[HSE06] tetragonal Ag3In (space group I4/mmm), point defect Ga_In, 12.5% Ga doping (remark: doubtful: the k-mesh, or the interpolation on it, may be too coarse): density of states within about 0.4 eV of the Fermi level = 0.256 states/eV per atom
[LAK] PtPdNi2Si2 (space group P4mm), neutral Ni-on-Pt antisite, 24-atom cell: density of states within about 0.4 eV of the Fermi level = 0.198 states/eV per atom